Within optB88-vdW, InScGe2O7 [C2] is found to have an average electron effective mass of 0.37 m0.
YLu2TaO7 [Cmcm] was studied in GAM (remark: doubtful), where its average electron effective mass equals 1.56 m0.
Rb2SeO2F4 [I4/mmm] was studied in r2SCAN+D3(BJ), where its average electron effective mass equals 1.01 m0.
Within DFT (r2SCAN), CsYO2 [R-3m] is found to have an average electron effective mass of 0.47 m0.
YTaN2O [Ima2] was studied in SG4, where its average electron effective mass equals 0.41 m0.
HgHI [P1] was studied in HSE06+D3(BJ) (remark: doubtful), where its average electron effective mass equals 0.40 m0.
Ca2CN2BrI [Cm] was studied in DFT (r2SCAN) (remark: doubtful: two programs disagree under PBEsol), where its average electron effective mass equals 0.64 m0.
Within DFT (r2SCAN), FrBr2 [C2/m] is found to have an average electron effective mass of 1.07 m0.